Computed values

When ZrTa2W2Cr [C2/m, #12] is calculated with PBEsol, the density is 14.31 g/cm³, the mean distance to the nearest neighbour is 2.698 Å, the lattice constant a is 8.769 Å, the lattice constant b is 5.274 Å, the lattice constant c is 5.149 Å and the β of the conventional cell is 121.8 °.
When rock-salt HfC is calculated with PBEsol, the bulk modulus is 254 GPa. Measurements on it find a bulk modulus of 241 GPa (298 K).